Computed values

| crystal | symmetry | system | experimental value | functional | remark | calculated Eg [eV] |
|---|---|---|---|---|---|---|
| La2Zr2S7 | Fd-3m | - | - | r²SCAN | - | 1.77 |
| Cu2SrO3 | Cmmm, orthorhombic | sheared by +1.2% between the [001] and [010] axes | - | r²SCAN | - | 0.00 |
| MoMnNi6 | P-6m2 | - | - | HSE | doubtful: the cell isn't fully relaxed | 0.00 |
| C4H4TlI3N2 | P-1, triclinic | +0.75% axial strain in the [010] direction | - | PBE0+SOC | - | 3.40 |
| CuRbSe | P6_3/mmc, hexagonal | - | - | HSE | - | 1.35 |
| In3AlP2As2 | Cm | - | - | PBEsol+D3(BJ) | - | 0.55 |
| C9H5F3MoO3 | P1, triclinic | P = 4 GPa | - | DD-r2SCANH | - | 5.65 |
| AlGa4AsN6 | R3, rhombohedral | - | - | HLE17 | - | 1.24 |
| TaRbCl6 | Cmme, orthorhombic | P = 2.5 GPa | - | HSE06@PBE | - | 2.75 |
| C2As2F12N2Te4 | P2_1/c, monoclinic | - | - | r2SCAN0 | - | 2.99 |
| V2HfN3 | P2_1/m, monoclinic | - | - | HSEsol | - | 0.00 |
| Ca2Al2O5 | Immm | - | - | DFT-LDA | - | 2.24 |
| CaAs | P-62m, hexagonal | +0.5% axial strain in the [0001] direction | - | HSE | - | 0.36 |
| Cd4HfSc3 | P4/mmm, tetragonal | - | - | BLYP | - | 0.00 |
| Ba2FeTaO6 | P4/mmm | - | - | r2SCAN+rVV10 | not the ground state | 0.00 |
| Al2ZnCu3 | Imma, orthorhombic | under biaxial strain of -1.2% in the (001) plane | - | r²SCAN | - | 0.00 |
| Zr2SiC | P6_3/mmc, hexagonal | - | - | v2-sregTM | - | 0.00 |
| Na3PO4 | I-42m | - | - | HSE | - | 5.75 |
| Mg5Hg2S7 | I-4m2, tetragonal | - | - | HSE | - | 2.05 |
| Cd6S5Te | R3 | at 6 GPa | - | M06-SX | - | 2.19 |
| NOFCl2 | P21/c | - | - | HSE06+D3(BJ) | - | 3.30 |
| stannite-type silver zinc tin sulfide | - | P = 1.5 GPa | - | r2SCAN0 | - | 2.35 |
| Fe5Co6In | Immm | +1.6% biaxial strain in the (001) plane | - | PBEsol+DMFT | - | 0.00 |
| C4H12Br2CuN20 | P4nc, tetragonal | - | - | PBEsol+DMFT | - | 2.29 |
| ZnO | P3m1 | - | ZnO (wurtzite, P63mc): band gap 3.37 eV | r²SCAN | - | 1.18 |
| corundum-type Nb2Mg4O9 | - | - | - | HSE | - | 5.38 |
| PtNi3Cu2 | P-3m1 | - | - | PBEsol+DMFT | - | 0.00 |
| C10H10I2N2Pd | C2/m, monoclinic | - | - | HSE | - | 2.84 |
| Cu3Se2 | R32, rhombohedral | under biaxial strain of +3.6% in the (0001) plane | - | GGA-PBEsol | - | 0.00 |
| SiP2O6F2 | P-3, trigonal | under biaxial strain of +0.75% in the (0001) plane | - | PBE0 | - | 9.26 |
| K2RbFrCl4 | P2/m, monoclinic | - | - | DD-RSH-CAM | - | 8.28 |
| Cu3BaO4 | Cmmm, orthorhombic | -2.25% axial strain in the [100] direction | - | HSE | doubtful: the result may owe much to the strain of another method's geometry | 2.29 |